[DFT (r2SCAN)] KIO3 [Pc]: ρ = 4.00 g/cc; vs experiment: KIO3 (monoclinic): density = 3.93 g/cm³ (305 K)